We ran optB88-vdW//r²SCAN+rVV10 on the reaction Mo(CO)6 → Mo(CO)6* (between the inhibitors) at a full inhibitor layer of butylamine (bound by BuNH2 → C4H10N* + ½ H2; 5.9 per nm²), less one molecule per cell, on bare Mo(110) (1.54 nm² cell) (remark: not checked against measurements) and found that its ΔE_rxn (separated reactants → adsorbed products) is -2.60 eV. We ran optB88-vdW//rev-vdW-DF2 on SiCl2* → SiCl* + Cl* on Ru(0001) (remark: not checked against measurements) and found that its reaction energy at infinite separation of the adsorbed species is -0.77 eV.